DFT results

RPBE + Boltzmann transport with electron-phonon scattering predicts that B19 RhMo (lattice parameters b < a < c) (remark: the same calculation in r2SCAN missed its lab check; the lattice has imaginary phonons at 295 K in one or more functionals) has a ρ_a(295 K), phonon-limited of 14.5 μΩ·cm, a phonon-limited electrical resistivity along b at 295 K of 11.9 μΩ·cm, a ρ_c(295 K), phonon-limited of 13.6 μΩ·cm, a resistivity due to phonon scattering at T = 295 K (1/σ_avg, with σ averaged over directions) of 13.2 μΩ·cm and a carrier mean free path of the electrons at 295 K, as the ρλ product over the electron-phonon resistivity of 4.98 nm.
r2SCAN + Boltzmann transport with electron-phonon scattering predicts that PdBaAs (No. 187) (remark: this method missed its lab check; without dispersion, so weakly bound layers or chains may lie too far apart) has a ρ_a(295 K), phonon-limited of 21.0 μΩ·cm, a ρ_c(295 K), phonon-limited of 400 μΩ·cm, a resistivity due to phonon scattering at T = 295 K (1/σ_avg, with σ averaged over directions) of 30.7 μΩ·cm and a carrier mean free path of the electrons at 295 K, as the ρλ product over the electron-phonon resistivity of 5.01 nm.
RPBE + Boltzmann transport predicts that D019 Ir3Mo (remark: the same calculation in r2SCAN missed its lab check) has a ρ_a(295 K), phonon-limited of 15.9 μΩ·cm, a ρ_c(295 K), phonon-limited of 15.4 μΩ·cm and an orientationally averaged phonon-limited resistivity at 295 K of 15.7 μΩ·cm.
r2SCAN + Boltzmann transport with electron-phonon scattering predicts that rock-salt SnAs (Fm-3m) (remark: this method missed its lab check; the phonons aren't converged) has an intrinsic (phonon-limited) resistivity ρ at 295 K of 9.48 μΩ·cm and a carrier mean free path of the electrons at 295 K, as the ρλ product over the electron-phonon resistivity of 10.2 nm.
r2SCAN + Boltzmann transport with electron-phonon scattering predicts that γ''-Ni3Nb (remark: this method missed its lab check) has a ρ_a(295 K), phonon-limited of 9.30 μΩ·cm, a ρ_c(295 K), phonon-limited of 16.3 μΩ·cm, a resistivity due to phonon scattering at T = 295 K (1/σ_avg, with σ averaged over directions) of 10.9 μΩ·cm and a carrier mean free path of the electrons at 295 K, as the ρλ product over the electron-phonon resistivity of 12.2 nm.
PBEsol + Boltzmann transport with electron-phonon scattering gives InPdLi2 (No. 216) (remark: the same calculation in r2SCAN missed its lab check) an intrinsic (phonon-limited) resistivity ρ at 295 K of 8.05 μΩ·cm and a carrier mean free path of the electrons at 295 K, as the ρλ product over the electron-phonon resistivity of 11.1 nm.
r2SCAN + Boltzmann transport gives D0a AlCu3 (with b the longer of the a and b axes) (remark: this method missed its lab check) a ρ_a(295 K), phonon-limited of 3.47 μΩ·cm, a phonon-limited electrical resistivity along b at 295 K of 5.17 μΩ·cm, a ρ_c(295 K), phonon-limited of 5.15 μΩ·cm and an orientationally averaged phonon-limited resistivity at 295 K of 4.44 μΩ·cm.
PBEsol + Boltzmann transport gives NiAs-type NiBi (P63/mmc) (remark: the same calculation in r2SCAN missed its lab check) a ρ_a(295 K), phonon-limited of 8.42 μΩ·cm, a ρ_c(295 K), phonon-limited of 12.1 μΩ·cm and an orientationally averaged phonon-limited resistivity at 295 K of 9.38 μΩ·cm.
PBEsol + Boltzmann transport with electron-phonon scattering predicts that BaHg (Pm-3m) (remark: the same calculation in r2SCAN missed its lab check) has an intrinsic (phonon-limited) resistivity ρ at 295 K of 20.4 μΩ·cm and a carrier mean free path of the electrons at 295 K, as the ρλ product over the electron-phonon resistivity of 6.82 nm.
r2SCAN + Boltzmann transport with electron-phonon scattering gives Ni2ZrSi2 (No. 139) (remark: this method missed its lab check) a ρ_a(295 K), phonon-limited of 15.8 μΩ·cm, a ρ_c(295 K), phonon-limited of 8.57 μΩ·cm, a resistivity due to phonon scattering at T = 295 K (1/σ_avg, with σ averaged over directions) of 12.3 μΩ·cm and a carrier mean free path of the electrons at 295 K, as the ρλ product over the electron-phonon resistivity of 7.73 nm.
PBEsol + Boltzmann transport with electron-phonon scattering gives L12 Pd3Sc (remark: the same calculation in r2SCAN missed its lab check) an intrinsic (phonon-limited) resistivity ρ at 295 K of 11.4 μΩ·cm and a carrier mean free path of the electrons at 295 K, as the ρλ product over the electron-phonon resistivity of 9.77 nm.
RPBE + Boltzmann transport with electron-phonon scattering gives rock-salt TiC (remark: the same calculation in r2SCAN missed its lab check) an intrinsic (phonon-limited) resistivity ρ at 295 K of 13.7 μΩ·cm and a carrier mean free path of the electrons at 295 K, as the ρλ product over the electron-phonon resistivity of 17.1 nm.